Computed values

Crystal & Method & Remark & Result \\
\hline
Ni(cyclo[C(CHCH3)CHCHCHCH])(EtCp) adsorbed on Ni(111) & r2SCAN+rVV10//rev-vdW-DF2 & the same calculation in rev-vdW-DF2 missed its lab check; its magnetic state may differ from rev-vdW-DF2's & formation energy (against Ni(s), CH4(g) and H2(g)) 13.44 eV \\
the gas-phase reaction NbCl4(NCO) → NbCl4 + NCO & ωB97M(2)//PBE0-D3(BJ) & not checked against measurements & bond dissociation enthalpy at 298 K 312.0 kJ/mol \\